Simulation summary

Si6Ge5Sn (space group Pm) | DFT (r2SCAN) | calculated max. energy gap near EF: 0.521 eV | calculated highest occupied to lowest unoccupied eigenvalue gap: 0.521 eV
Pd7CuP2 (space group I4/mmm), (100) surface, 5.8 Å film | DFT (r2SCAN) | work function: 4.68 eV